Simulation summary

Q: What does r²SCAN+rVV10 give for a neutral vacant sulfur site (Va_S) in PtSnS [P213] (S-rich)?
A: The energy of formation is 3.10 eV.

Q: What does DFT-r2SCAN give for a neutral vacant oxygen site (Va_O) in TiSi2O6 [C2/c] (O-rich)?
A: The energy of formation is 5.60 eV.

Q: What does r²SCAN+U give for a neutral vacant oxygen site (Va_O) in rutile titanium dioxide [P42/mnm] (O-rich)?
A: The energy of formation is 5.49 eV.

Q: What does r²SCANh give for a neutral vacant oxygen site (Va_O) in LaNiB3O7 [Cmme] (O-rich)?
A: The energy of formation is 6.37 eV.

Task: estimate the DFT-r2SCAN result for a neutral vacant platinum site (Va_Pt) in ScPtGe [Pnma] (Pt-rich).
Answer: energy of formation 2.58 eV

Q: What does DFT-r2SCAN give for a neutral Ca vacancy in CaPd5As2 [Immm] (Ca-rich)?
A: The energy of formation is 3.43 eV.

Task: estimate the r²SCAN+rVV10 result for a neutral vacant sulfur site (Va_S) in Ba2YAg5S6 [C2/m] (S-rich).
Answer: energy of formation 2.09 eV

Task: estimate the DFT-r2SCAN result for a neutral vacant molybdenum site (Va_Mo) in MoSBr [F-43m] (Mo-rich).
Answer: energy of formation 2.01 eV

Task: estimate the DFT-r2SCAN result for a neutral vacant magnesium site (Va_Mg) in clinoenstatite-type magnesium metagermanate (Mg-rich).
Answer: energy of formation 9.98 eV

Q: What does DFT-r2SCAN give for a neutral vacant oxygen site (Va_O) in Ba4SrSn5O15 [P4/mmm] (O-rich)?
A: The energy of formation is 4.06 eV.

Task: estimate the r²SCAN+U result for a neutral vacant oxygen site (Va_O) in LiNiNbO4 [P4322] (O-rich).
Answer: energy of formation 5.94 eV

Q: What does DFT-r2SCAN give for a neutral N vacancy in Cr3GeN [P-421m] (N-rich)?
A: The energy of formation is 2.39 eV.

Q: What does DFT-r2SCAN give for a neutral vacant barium site (Va_Ba) in barium phosphate [R-3m] (Ba-rich)?
A: The energy of formation is 9.78 eV.

Task: estimate the DFT-r2SCAN result for a neutral Ag vacancy in Ag2SiSe3 [P21/c] (Ag-rich).
Answer: energy of formation 0.59 eV

Task: estimate the DFT-r2SCAN result for a neutral Pd vacancy in ZrPd2 [I4/mmm] (Pd-rich).
Answer: energy of formation 1.89 eV

Q: What does DFT-r2SCAN give for a neutral O vacancy in BaNdInO4 [P21/c] (O-rich)?
A: The energy of formation is 4.52 eV.

Q: What does DFT-r2SCAN give for a neutral vacant titanium site (Va_Ti) in Ti4NiAl11 [P4mm] (Ti-rich)?
A: The energy of formation is 1.50 eV.

Task: estimate the DFT-r2SCAN result for a neutral vacant oxygen site (Va_O) in ZnRu2O6 [P321] (O-rich).
Answer: energy of formation 2.72 eV

Q: What does DFT-r2SCAN give for a neutral vacant calcium site (Va_Ca) in CaRh2Sn2 [P4/nmm] (Ca-rich)?
A: The energy of formation is 3.31 eV.

Task: estimate the r²SCAN+rVV10 result for a neutral Ru vacancy in MgRuSb [P4/nmm] (Ru-rich).
Answer: energy of formation 0.65 eV

Q: What does DFT-r2SCAN give for a neutral O vacancy in Sr6ScAl(BO3)6 [R-3] (O-rich)?
A: The energy of formation is 6.62 eV.

Q: What does r²SCAN+U+rVV10 give for a neutral O vacancy in Ni4Nb2O9 [Pbcn] (O-rich)?
A: The energy of formation is 5.29 eV.

Task: estimate the DFT-PBEsol result for a neutral vacant oxygen site (Va_O) in 6H-perovskite Ba3MgIr2O9 (O-rich).
Answer: energy of formation 3.12 eV

Task: estimate the r²SCAN+rVV10 result for a neutral vacant tellurium site (Va_Te) in BaIn2Te4 [Cccm] (Te-rich).
Answer: energy of formation 2.11 eV